Computed values

- Nb<sub>4</sub>Mo<sub>3</sub>Ru<sub>2</sub> [P-3m1, trigonal], (0001) surface plane, 8.2 Å film: r²SCAN calculated band gap 0.00 eV
- Ga<sub>2</sub>BAs<sub>3</sub> [I-4m2, tetragonal], (100) surface plane, 7.5 Å film: MS-PBEl calculated band gap 0.29 eV
- Zn<sub>2</sub>SnO<sub>4</sub> (zinc orthostannate) [Cmmm, orthorhombic], (110) surface plane, 14.4 Å film: HSE06 calculated band gap 2.91 eV
- BaMnFeP2, (100) film, about 8 Å thick, with V for the outermost Mn: vdW-DF2 calculated band gap 0.00 eV
- Rh<sub>5</sub>NiIn<sub>6</sub> [P2/m, monoclinic], (001) surface plane, 6.8 Å film: r²SCAN calculated band gap 0.00 eV
- Nb<sub>2</sub>Pt, (101)-oriented slab, about 12 Å thick, with Ta for the outermost Nb: HSE06 calculated band gap 0.00 eV
- Nb<sub>2</sub>Co, (101)-oriented slab, about 10 Å thick, with Ni for the outermost Co: LDA calculated band gap 0.00 eV
- Ga<sub>2</sub>PSb [Cm, monoclinic], (010) surface plane, 8.2 Å film: r²SCAN calculated band gap 1.15 eV